r2SCAN+rVV10 predicts that a single Ge adatom on uncoated GaN(10-10) (remark: a lower site may have been missed) has a shortest distance to an N atom at the transition state of the lowest-barrier hop of 1.90 Å, a z_TS − z_top(clean) for the lowest-barrier hop of 1.62 Å, a Bader charge at the saddle point of the lowest-barrier hop of 0.51 e and an absolute value of the Hirshfeld-projected spin moment on the adatom, easiest-hop TS of 0.08 μ_B.